Simulation summary

Cu₂NiSe₃ [P6̄m2], at a pressure of 1.5 GPa by GGA-PBE -> DOS near E_F (about ±0.4 eV) 0.653 states/eV per atom, spin polarization P close to the Fermi level -13.98 %, maximum site-projected spin moment 0.392 μ_B
La₃TiAl₂O₉ [Cmmm] by LAK -> DOS near E_F (about ±0.4 eV) 0.168 states/eV per atom, spin polarization P close to the Fermi level 64.59 %, maximum site-projected spin moment 0.715 μ_B
Ge₂Si₅C₅ [Cm] by r²SCAN (remark: doubtful) -> DOS near E_F (about ±0.4 eV) 0.101 states/eV per atom
SbB₂N₃ [Cmcm], using the AlB₂N₃ cell parameters by TPSS -> DOS near E_F (about ±0.4 eV) 0.153 states/eV per atom
WTaS₄ [Pm], using the WReS₄ cell parameters by r2SCAN+rVV10 -> DOS near E_F (about ±0.4 eV) 0.406 states/eV per atom
CoNi₂RhAl₄ [Fmm2] by DFT-LDA -> DOS near E_F (about ±0.4 eV) 0.545 states/eV per atom, spin polarization P close to the Fermi level -0.02 %, maximum site-projected spin moment 0.044 μ_B
Fe₅ZnO₈ [F4̄3m], uniaxially strained by +1% along [111], zero transverse strain by GGA-PBEsol (remark: not the ground state) -> DOS near E_F (about ±0.4 eV) 0.761 states/eV per atom, spin polarization P close to the Fermi level -94.34 %, maximum site-projected spin moment 3.378 μ_B, energy relative to the unstrained structure 0.679 meV atom⁻¹, applied uniaxial stress (σ > 0 for tension) 2.765 GPa
TaW2MoS8 [P3m1], +3% uniaxial strain along [1-100] by r2SCAN+D3(BJ) -> DOS near E_F (about ±0.4 eV) 0.166 states/eV per atom, energy relative to the unstrained structure 10.64 meV atom⁻¹, applied uniaxial stress (σ > 0 for tension) 6.132 GPa